At the r2SCAN+rVV10 level, cubic rocksalt (B1) GaN with lithium and silicon substituting 8.33% and 16.7% of the cations, respectively (σ = 0, single SQS configuration, Ga36Si8Li4N48) shows an effective number of nearest neighbors of Ga of 5.6, an average bond distance of Ga to its bonded neighbors of 2.081 Å, an effective number of nearest neighbors of Li of 5.9, an average bond distance of Li to its bonded neighbors of 2.186 Å, an effective number of nearest neighbors of Si of 5.4 and an average bond distance of Si to its bonded neighbors of 1.903 Å.
At the r2SCAN+rVV10 level, zinc blende GaN co-doped with 12.5% Li and 25% Zr on the cation sites (σ = 0, single SQS configuration, Ga30Zr12Li6N48) shows an effective number of nearest neighbors of Ga of 3.8, an average bond distance of Ga to its bonded neighbors of 1.953 Å, an effective number of nearest neighbors of Li of 3.7, an average bond distance of Li to its bonded neighbors of 2.058 Å, an effective number of nearest neighbors of Zr of 3.9 and an average bond distance of Zr to its bonded neighbors of 2.061 Å.
At the r2SCAN+rVV10 level, zinc blende GaN with Zn on 16.7% of the cation sites and Ge on 16.7% of the cation sites (stress-free, one quasi-random Ga32Zn8Ge8N48 cell) shows an effective number of nearest neighbors of Ga of 3.9, an average bond distance of Ga to its bonded neighbors of 1.941 Å, an effective number of nearest neighbors of Ge of 4.0, an average bond distance of Ge to its bonded neighbors of 1.876 Å, an effective number of nearest neighbors of Zn of 3.9 and an average bond distance of Zn to its bonded neighbors of 2.010 Å.
At the r2SCAN+rVV10 level, GaN:Mg,Ti (16.7 and 16.7 cat%, respectively), layered hexagonal structure with the layers fixed flat (epitaxially strained to the (0001) plane of the wurtzite phase at +2% biaxial strain, single Ga32Mg8Ti8N48 SQS) shows an effective number of nearest neighbors of Ga of 3.4, an average bond distance of Ga to its bonded neighbors of 1.910 Å, an effective number of nearest neighbors of Mg of 4.0, an average bond distance of Mg to its bonded neighbors of 2.036 Å, an effective number of nearest neighbors of Ti of 3.9 and an average bond distance of Ti to its bonded neighbors of 1.930 Å.